First-principles data

HSE06 hybrid DFT gives Hg2CdTe2Se (space group Cmc21) a theoretical bandgap of 0.48 eV.
HSE06 hybrid DFT predicts that GdI4 (space group C2/m) has a theoretical bandgap of 2.34 eV.
HSE06 hybrid DFT gives Sr3Pt2O6 (space group C2/c) a theoretical bandgap of 3.60 eV.
HSE06 hybrid DFT predicts that TlLuTe2 (space group R-3m) has a theoretical bandgap of 0.96 eV.
HSE06 hybrid DFT predicts that ScCo4Au (space group F-43m) has a theoretical bandgap of 0.00 eV.
r2SCAN meta-GGA gives PuFeZn2H8 (space group P-3m1) a theoretical bandgap of 0.00 eV.
HSE06 hybrid DFT gives Ba4P2O (space group I4mm) a theoretical bandgap of 1.27 eV.
r2SCAN meta-GGA gives Sc2AuGa (space group Fm-3m) a theoretical bandgap of 0.00 eV.